With HISS, we obtain for a neutral Ti interstitial in TiSnPtS6 (Cm) (27-atom cell) a computed widest gap in the density of states around EF of 1.100 eV and a computed energy separation between the highest filled and lowest empty states of 0.949 eV. Calculations on Sb substituting for Te (site 2 of 2) in SrAl2Te4 (Cccm) (1 in 24) with HSE yield a computed widest gap in the density of states around EF of 1.013 eV, a computed energy separation between the highest filled and lowest empty states of 0.704 eV, a total magnetic moment per cell of 1 μ_B and a maximum local spin moment of 0.326 μ_B. Calculations on the point defect V_{Cd} (q = 0) (site 1 of 3) in Zn4Cd3O7 (Cm) (28-atom host supercell) with PBEsol0 (remark: doubtful) yield a computed widest gap in the density of states around EF of 1.225 eV. With CAM-B3LYP, we obtain for tin disulfide (R-3m) a computed widest gap in the density of states around EF of 4.891 eV and a computed energy separation between the highest filled and lowest empty states of 4.891 eV. In the lab, SnS2 (P-3m1) shows a band gap of 2.17 eV. With PBE0, we obtain for the point defect Ti_{Sc} (site 2 of 2) in yttrium scandate (R3) (1 out of 8) (remark: doubtful) a computed widest gap in the density of states around EF of 3.490 eV. When YScO3 (amorphous) is measured, the band gap is 6.0 eV (film). With HSE, we obtain for the point defect Be_{Al} (site 1 of 2) in ordered In0.375Ga0.375Al0.25As (Cm) (1 out of 6) a computed widest gap in the density of states around EF of 0.831 eV and a computed energy separation between the highest filled and lowest empty states of 0.000 eV. With r2SCAN+D3(BJ)-ATM, we obtain for the point defect V_{O} (q = 0) (site 9 of 9) in Y2La4O9 (Cm) (30-atom host supercell) a computed widest gap in the density of states around EF of 2.990 eV and a computed energy separation between the highest filled and lowest empty states of 0.939 eV. With PBE0-1/3, we obtain for a neutral Ga-on-Al antisite (site 2 of 5) in GaAl5P3As3 (Pm) (24-atom cell) a computed widest gap in the density of states around EF of 3.200 eV and a computed energy separation between the highest filled and lowest empty states of 3.200 eV. Calculations on Al12GeP7As2Sb2 (P1) (pair in the far arrangement) with r2SCAN+SOC yield a computed widest gap in the density of states around EF of 0.819 eV and a computed energy separation between the highest filled and lowest empty states of 0.000 eV. Calculations on orthorhombic zinc silicon nitride (Pna2_1) with SCAN+rVV10 yield a computed widest gap in the density of states around EF of 3.841 eV and a computed energy separation between the highest filled and lowest empty states of 3.841 eV. Calculations on the point defect Li_{Al} in scandium aluminate perovskite (1 out of 8) with DD-RSH-CAM yield a computed widest gap in the density of states around EF of 5.633 eV, a total magnetic moment per cell of 2 μ_B and a maximum local spin moment of 0.672 μ_B. Calculations on a neutral Se-on-S antisite (site 2 of 2) in Pb4S3Se (Cmmm) (32-atom cell) with DSH yield a computed widest gap in the density of states around EF of 0.581 eV and a computed energy separation between the highest filled and lowest empty states of 0.581 eV.